Computed values

Crystal, Symmetry, System, Method, Remark, Result
titanium nickel phosphide (TiNiP), "Pnma, No. 62", "(001) surface plane, 6.9-Å-thick slab", r2SCAN meta-GGA, "doubtful: the cells may be in different spin or electronic states, so their differences needn't come from the stated change", DOS within ~0.2 eV of EF 0.550 states/eV per atom
palladium platinum nickel germanide (PdPt2NiGe2), "P3m1, No. 156", "(11-20) surface plane, 4.0-Å-thick slab", HSE06 hybrid DFT, -, calculated band gap 0.00 eV
cesium barium cadmium selenide (Cs2BaCd2Se4), "C2/m, No. 12", "(010) surface plane, 8.9-Å-thick slab", r2SCAN+SOC, doubtful: it includes the strain energy of another functional's geometry, γ_surf 0.45 J m-2
Zn2CdHgTe3Se, "Cm, No. 8", -, SevenNet-0+D3(BJ) (machine-learned potential), -, formation energy -0.35 eV per atom
Ni2VPO7, "Cm, No. 8", "chromium incorporated on the nickel sublattice (Cr_Ni), sublattice concentration 1/6", r2SCAN+rVV10, doubtful: it includes the strain energy of another functional's geometry, energy of substitution -2.26 eV
intermetallic Ni6AuAg3In2, "P3m1, No. 156", -, AM05, -, DOS within ~0.4 eV of EF 1.076 states/eV per atom
Cd6S5Se, "P2/m, No. 10", "neutral interstitial cadmium (Cd_i), 48-atom host supercell", HSE06 hybrid DFT, -, calculated largest eigenvalue gap in the neighborhood of the Fermi level 0.861 eV; calculated ε(lowest unoccupied) − ε(highest occupied) 0.000 eV
Ir3Se2Te4, C2/m, "(110) surface, 11.6 Å film", DFT (PBEsol), -, E_vac − EF 4.99 eV
scandium aluminum nitride (Sc6Al2N), "Fm-3m, No. 225", "neutral hydrogen in an interstitial position (H_i), 36-atom cell, μi = μi(pure element)", DFT (PBEsol), -, E_f -0.87 eV
K2NiF4-type Ba2ZrO4, -, "calcium incorporated on the zirconium sublattice (CaZr), sublattice concentration 1/5", DFT (PBEsol), -, net μ_spin per cell 1.908 Bohr magnetons; largest single-site spin moment (m_max) 0.314 Bohr magnetons
scandium indium nitride (ScIn2N3), "Immm, No. 71", -, PET-OMat-S (machine-learned potential), without LO-TO splitting, highest-frequency Γ mode without LO–TO splitting 496 cm⁻¹
ZrGa2-type TiAl2, -, "copper incorporated on the aluminum sublattice (CuAl) (site 3 of 3), sublattice concentration 1/24", HISS, -, DOS within ~0.4 eV of EF 0.320 states/eV per atom
intermetallic Mo4Ni3, "P6/mmm, No. 191", "copper incorporated on the nickel sublattice (CuNi), doped with 8.33% copper", r2SCAN meta-GGA, -, lattice parameter a 4.736 angstrom; unit-cell edge length c 4.800 angstrom; average distance from the dopant site to its 4 nearest neighbors 2.375 angstrom; change in average atomic volume 0.347 %
Sn2Ge2S3Se5, P3m1, "neutral Sn-on-Ge antisite (next to 6 Se), 36-atom cell, from the pure elements", r2SCAN meta-GGA, doubtful: it includes the strain energy of another functional's geometry, E_f -0.68 eV
intermetallic TiTa2W5, "I4/mmm, No. 139", "neutral tungsten-on-titanium antisite defect (WTi), 32-atom host supercell", r2SCAN meta-GGA, -, average outward displacement of the defect's nearest neighbors -0.017 angstrom; maximum host-atom displacement 0.017 angstrom
intermetallic Mg3NbIr4, "P4/mmm, No. 123", "tin incorporated on the magnesium sublattice (SnMg) (site 3 of 3), sublattice concentration 1/12", r2SCAN meta-GGA, -, DOS within ~0.4 eV of EF 0.176 states/eV per atom